Computed values

freestanding (001)-oriented ZrO2 thin film 6 cation layers thick, cut from the ferroelectric orthorhombic Pca2_1 phase, Ps ∥ c, 1×2, 2 OH⁻ added on the face the polarization points toward and 2 H⁺ on the opposite face, 1 Nb for Zr with 1 N for O per 53 Å² cell, dopants in the first cation layer at the face the polarization points toward / LDA on r²SCAN+rVV10 geometries (remark: the same calculation in r2SCAN+rVV10 missed its lab check; includes a lasting rearrangement of the host) / segregation energy from the film's middle (negative if favorable): -1.095 eV per Nb